DFT results

Ge (space group Fd-3m), in shear on (111) along [-1-12], other stresses relaxed
functional: r2SCAN
remark: not checked against measurements; in r2SCAN an instability sets in before the peak
engineering shear strain at the peak stress: 24.5 %

tungsten carbide (space group P-6m2, #187), WC-type phase, under pure shear stress on (10-10) along [-12-10]
functional: RPBE
remark: not checked against measurements
engineering shear strain at the peak stress: 28 %

gold (space group Fm-3m, #225), fully relaxed (111)[-1-12] shear deformation
functional: PBEsol
remark: not checked against measurements; in r2SCAN an instability sets in before the peak
engineering shear strain at the peak stress: 17.5 %

tungsten disilicide (space group I4/mmm, #139), C11b crystal, shear plane (001), shear direction [110], cell otherwise free to relax
functional: RPBE
remark: not checked against measurements
engineering shear strain at the peak stress: 28 %

nickel monosilicide (space group Pnma, #62), MnP-type, b < a < c, (101)[010] shear, all other stress components relaxed
functional: PBEsol
remark: not checked against measurements; not well converged with the k-mesh, so an early peak may not be real; the crystal gives way abruptly
engineering shear strain at the peak stress: 11.4 %

Ru (space group P63/mmc), in shear on (0001) along [1-100], other stresses relaxed
functional: PBEsol
remark: not checked against measurements
engineering shear strain at the peak stress: 12.2 %

cobalt disilicide (space group Fm-3m, #225), fluorite, sheared on the (111) plane in the [-1-12] direction, all other stresses relaxed to zero
functional: RPBE
remark: not checked against measurements; in r2SCAN an instability sets in before the peak
engineering shear strain at the peak stress: 38.5 %

Pt (space group Fm-3m), in shear on (111) along [1-10], other stresses relaxed
functional: RPBE
remark: not checked against measurements; so low a stress is rough, and there may be a later peak; sensitive to the electronic smearing
engineering shear strain at the peak stress: 5.2 %

rhodium aluminide (space group Pm-3m, #221), fully relaxed (112)[-1-11] shear deformation
functional: RPBE
remark: not checked against measurements
engineering shear strain at the peak stress: 31.5 %

iridium (space group Fm-3m, #225), fully relaxed (001)[110] shear deformation
functional: RPBE
remark: not checked against measurements; in r2SCAN an instability sets in before the peak
engineering shear strain at the peak stress: 17.5 %

Nb (space group Im-3m), in shear on (001) along [100], other stresses relaxed
functional: r2SCAN
remark: not checked against measurements; the structure may change to another form before the highest stress; the crystal gives way abruptly
engineering shear strain at the peak stress: 29.8 %

molybdenum disilicide (space group I4/mmm, #139), C11b crystal, shear plane (110), shear direction [1-11], cell otherwise free to relax
functional: RPBE
remark: not checked against measurements
engineering shear strain at the peak stress: 24.5 %

gallium nitride (space group P6₃mc, #186), wurtzite-type, sheared along [2-1-10] on (0001) with the remaining stresses relaxed to zero
functional: PBEsol
remark: not checked against measurements
engineering shear strain at the peak stress: 31.5 %

MgO (space group Fm-3m), in shear on (111) along [-1-12], other stresses relaxed
functional: r2SCAN
remark: not checked against measurements; in r2SCAN an instability sets in before the peak
engineering shear strain at the peak stress: 28 %

tungsten (space group Im-3m, #229), fully relaxed (110)[1-11] shear deformation
functional: PBEsol
remark: not checked against measurements
engineering shear strain at the peak stress: 17.5 %

silicon nitride (space group P6₃/m, #176), isostructural with β-Si₃N₄, shear plane (10-10), shear direction [-12-10], remaining stresses relaxed
functional: PBEsol
remark: not checked against measurements; the crystal gives way abruptly
engineering shear strain at the peak stress: 24.5 %